First-principles data

Formula; System; Theory; Remark; Lower limit of log10(uptake rate on TiN(100) / uptake rate on SiO2) at 150 °C; Upper limit of log10 of the uptake rate on TiN(100) over that on SiO2 at 150 °C
pristine TiN(100) against an amorphous SiO2 surface carrying 4.1 OH groups per nm²; initial uptake of dicarbonyl(cyclopentadienyl)(ethyl)ruthenium with no inhibitor, precursor partial pressure 10 Pa; transition-state theory on optB88-vdW//r2SCAN+rVV10 (no better than guessing on published processes); "r2SCAN+rVV10 missed its lab check on sticking probabilities; first steps on ideal surfaces, not a film's selectivity; one patch of a glass that a learned potential made; the limits are for a further step that takes 1 s or no time; the slab has a lower form; this approach missed its lab check on selectivity; uptake on SiO2 is rough; uptake on TiN(100) may be too high"; 2.0; 3.1